Computed values

BPSG with an atomic ratio B:P:Si = 3:2:14 (modeled as Si28B6P4O75), one NO molecule, at one cell's bottleneck, in a ring of 7 Si, 1 B, 1 P and 9 O atoms, centred 2.21 Å from the nearest atom of the undisturbed glass, closest contact N to B 2.52 Å, at the transition state; r²SCAN+rVV10 (remark: the glass is a bond-switching model; the search can miss sites where the gas takes an electron or reacts); harmonic wavenumber of the guest with the glass held still (highest mode): 1980 cm-1; harmonic wavenumber of the guest with the glass held still (2nd highest mode): 260 cm-1; harmonic wavenumber of the guest with the glass held still (3rd highest mode): 230 cm-1; harmonic wavenumber of the guest with the glass held still (4th highest mode): 170 cm-1; harmonic wavenumber of the guest with the glass held still (5th highest mode): 100 cm-1
diamond cubic Si [Fd-3m], Se_Si-Cl_i, total magnetization (μB): 0 for q = +1, 1 for q = 0; DD-r²SCAN + one-dimensional multiphonon theory with HSE06 coupling (remark: it has rearranged away from the named sites; from an extrapolated curve; other routes probably dominate; such values missed their lab check badly, and real capture can be far faster); direct multiphonon capture cross-section at 300 K (electron capture at charge +1): 1.7e-14 cm²
Al4Sb3As [P-43m], Sn on As's site, an ordered alloy, with the pure elements as reservoirs; r²SCAN+rVV10 with HSE06 band edges (remark: not checked against measurements); formation energy with Fermi level in mid gap: 1.75 eV; most stable charge with Fermi level in mid gap: -1 e
a-SiO2 surface at a coverage of 4.1 OH/nm², band of the Si-O stretch of OH bonded to Si (mixed with the bend of OH bonded to Si; motion of the slab's own bonds; the higher in wavenumber of 2 such; one mode per cell) at the reacting site after the step O-H* + O-SiMe2(NMe2)* → (O)2SiMe2* + HNMe2 (earlier: SiMe2(NMe2)2 binds at O-H and loses NMe2 as HNMe2), supercell cross-section 1.5 nm²; GGA-PBEsol (remark: not checked against measurements; one small patch, and a learned potential made the glass; the product may have lower forms); infrared intensity (per cell, field normal to the surface): 22 km/mol
additional Ar atom in a-Ta4N5, multi-cell average, minimum-energy site; r²SCAN (remark: a most stable site has a host atom moved to another place, and a lower one may have been missed; a learned potential made the glass); distance from Ar to the nearest host atom: 2.58 Å; coordination number of Ar: 9
PtS2 monolayer on a polar CuGaP2Se6 monolayer, √3×√3/1×1 supercell, twist angle 30°, polar layer strained to match, its polarization pointing toward PtS2, which is on its Cu side; rev-vdW-DF2 (remark: not checked against measurements; the polarity is only the starting one, as the polar layer doesn't keep both); calculated band gap: 0.7 eV
amorphous In-Ga-Zn oxide (In:Ga:Zn = 2:1:3), O atom (of a hydroxyl; neighbours In at 2.12 Å (which has 4 O), In at 2.32 Å (5 O), In at 2.60 Å (6 O); H at 0.973 Å; 0.97 Å from the defect) at interstitial H (charge +1; as a hydroxyl; nearest metals In at 2.5 Å, In at 2.7 Å, In at 2.8 Å, Zn at 2.9 Å and Zn at 3.1 Å); r²SCAN (remark: such values missed their lab check; a learned potential made the glass); quadrupole coupling C_Q of ¹⁷O: -5.81 MHz; field-gradient asymmetry η: 0.79
polar orthorhombic (Pca21) ZrO2 with Y on 3.12% of the cation sites and V on 3.12% of the cation sites, stress-free, one quasi-random Zr30YVO64 cell, lowest unconstrained path found for polarization reversal in 32 formula units; LDA (remark: not checked against measurements); switching barrier: 15.3 meV per formula unit
amorphous In2O3, O atom (bonded to 4 In at 2.06 to 2.59 Å), defect-free, quenched sample 5; r²SCAN (remark: such values missed their lab check; a learned potential made the glass); quadrupole coupling C_Q of ¹⁷O: -2.36 MHz; field-gradient asymmetry η: 0.71
amorphous In-Zn-O with In:Zn = 1:2, In atom (bonded to 7 O; to 6 O without the defect; 2.68 Å from the defect) at interstitial H (charge -1; as a hydroxyl; nearest metals Zn at 2.2 Å, Zn at 2.4 Å, Zn at 2.5 Å, In at 2.7 Å and In at 2.7 Å); LAK on r²SCAN geometries (remark: such values missed their lab check, which had only other elements; a learned potential made the glass; metals trap two of the electrons, and in HSE06 such forms are almost never as stable as charge +1; includes a lasting rearrangement of the glass); quadrupole coupling C_Q of ¹¹⁵In: -144 MHz
CH2C(CH)O* → CHC(CH)O* + H* on Al/Ru-terminated RuAl(110); harmonic transition-state theory on RPBE//rev-vdW-DF2; log10 of the forward rate constant in s⁻¹ (200 °C): 1.0; log10 of the forward rate constant in s⁻¹ (300 °C): 3.1; log10 of the forward rate constant in s⁻¹ (400 °C): 4.6; log10 of the backward rate constant in s⁻¹ (300 °C, per site at unit coverages): 3.5
the aqueous conversion of [Y(H3SiO4)(OH)(H2O)6]⁺ (square antiprismatic, singlet, ligand bound by 1 O, protonated at O ×3) to [Y(H3SiO4)(OH)(H2O)5]⁺ (capped trigonal prismatic, singlet, ligand bound by 1 O, protonated at O ×3), balanced by liquid water; ligand, in any protonation state: silicate; ωB97M-V/SMD//B3LYP-D4 with no outer waters (remark: not checked against measurements); standard Gibbs energy change at 25 °C: 1.1 kJ/mol
bare β-Ga2O3(010), C atom (bonded to H, N and C; one of 2 alike) of intact adsorbed pyridine, coverage 0.73 per nm²; r²SCAN ΔSCF on r²SCAN+rVV10 geometries (remark: its lab check passed, but had no case like this; the surface is metastable, as it has a lower form); core-level C 1s binding energy (from the vacuum level of the adsorbate-free surface, calibrated to one measured line): 292.15 eV
interstitial O in non-crystalline InGaZnO4, at a site where it rests at charge 0 as a peroxide ion, with O bonded to Ga at 2.00 Å, Zn at 2.28 Å, and O bonded to Ga at 1.93 Å, Zn at 2.14 Å, In at 2.43 Å; HISS (remark: a learned potential made the glass; not checked against measurements, and a related check on crystals missed; a single hole may be bound too weakly; one site in one model); transition level below conduction band (0/-1): 1.08 eV; transition level below conduction band (-1/-2): 1.61 eV; transition level above valence band (0/-1): 2.18 eV; transition level above valence band (-1/-2): 1.65 eV
N-on-O substitutional defect near the amorphous Al2O3/amorphous InGaZn4O7 heterointerface, 2.2 Å from interface 1 in a-InGaZn4O7, coordinated by 4 Zn; r²SCAN (remark: one site in one model; a metastable level in HSE06; the glass itself may hold the carrier; includes a wider rearrangement of the stack; not converged with the cell's size; the same calculation in HSE06 missed its lab check); transition level above valence band of amorphous InGaZn4O7 (+4/+3): 0.51 eV; transition level above valence band of amorphous InGaZn4O7 (+3/+2): 0.36 eV; transition level above valence band of amorphous InGaZn4O7 (+2/+1): 0.63 eV
SiH2I2 adsorbed on Si-terminated NiSi2(111) precovered with 8.7 Cl per nm², 1.15 nm² cell; r²SCAN+rVV10//rev-vdW-DF2 (remark: the same calculation in rev-vdW-DF2 missed its lab check on clean surfaces; the surface itself rearranges); adsorption energy (negative if bound): -0.38 eV; change in adsorption energy from the clean surface (positive if weaker): 0.16 eV
germanium at the (11-22)[1-100] symmetric tilt grain boundary in hcp ruthenium, Ru substitutional site, 2.3 Å off the boundary plane, 1 solute/0.95 nm²; r²SCAN (remark: this method missed its lab check); segregation energy from a substitutional site in bulk Ru (negative if bound): -0.10 eV
InAlP2 (P-4m2) with Mg on 12.5% of the Al sites (1.4×10²¹ cm⁻³), ordered alloy, periodic array of neutral dopants, at the undoped r2SCAN lattice, no spin-orbit coupling; r²SCAN (remark: not checked against measurements); Fermi level below the valence band edge: 0.255 eV; Fermi level below the conduction band edge: 2.192 eV
gas-phase protolysis of Si(CH3)3(N(CH3)2) by CH3SH to Si(CH3)3(SCH3) + HN(CH3)2; ωB97X-D3(BJ); Si-N distance (reacting bond in the first reactant): 1.74 Å; Si-N Mayer bond order (reacting bond in the first reactant): 1.07; Hirshfeld charge on the Si in the first reactant: 0.41 e; H-S distance (reacting bond in the second reactant): 1.34 Å; H-S Mayer bond order (reacting bond in the second reactant): 0.98
monoclinic HfO2 [P21/c], Sr_Hf, charge -1, spin 1/2, about C1 symmetry, nucleus: O with 1 O at 2.09 Å and 4 Hf at 2.18 to 2.43 Å, 2.09 Å from the atom with the most spin; DD-PBE0 on HSE06 geometries (remark: this charge is never the stable one); isotropic ¹⁷O hyperfine coupling a: -78.1 MHz; axial ¹⁷O hyperfine coupling b (A∥ = a + 2b): -66.4 MHz; quadrupole coupling eQVzz/h of ¹⁷O: -6.28 MHz; net spin on the atom (in its Voronoi cell): 0.406 electrons
SiH2Cl2* → SiHCl2* + H* step on a NiSi(111) slab with Ni/Si termination and 0.6 iPr-dad per nm² already adsorbed, 1.54 nm² cell, iPr-dad: 1,4-diisopropyl-1,4-diazabutadiene; r²SCAN+rVV10//rev-vdW-DF2 (remark: not checked against measurements); reaction energy (each species adsorbed separately): -1.60 eV
a-Si2N2O slab carrying 1.7 NH2, 3.4 OH and 3.4 NH per nm² of surface, etch step (*N)(*O)2SiF + HF(g) + H2O(g) → (*N)(*O)SiF2 + *OH + H2O(g) (HF breaking the Si-O back bond, with H2O as the proton's relay), reacting Si (pre-reaction bonds Si–F 1.59, Si–O 1.62/1.62, Si–N 1.70 Å), 1.62 Å bond broken, 1.18 nm² slab cell; r²SCAN+rVV10 (remark: not checked against measurements; a better way to the gas may need less; its edge-sharing tetrahedra may be unusually reactive; one patch of a glass that a learned potential made; one site of one small amorphous model; the surface is metastable, as it has a lower form); desorption energy of the gaseous product: 0.64 eV
Al3Ti [I4/mmm], V_Ti–Ar complex; r²SCAN (remark: not checked against measurements; the lowest interstitial has a host atom off its site, which may take a high barrier to reach; in the undisturbed crystal it would dissolve less, bind to vacancies much more strongly and perhaps move faster); log10 of the vacancies per host atom needed to trap half of the Ar (100 °C): -45.7; log10 of the vacancies per host atom needed to trap half of the Ar (400 °C): -25.4; log10 of the vacancies per host atom needed to trap half of the Ar (800 °C): -16.0
cyclo[CCH2CH2CCHCH2CHCH] adsorbed on Ir(100); rev-vdW-DF2; net Bader charge on the adsorbate: -0.48 e; work function change on adsorption (one adsorbate per 1.19 nm²): -1.21 eV; highest harmonic wavenumber of the adsorbate: 3020 cm-1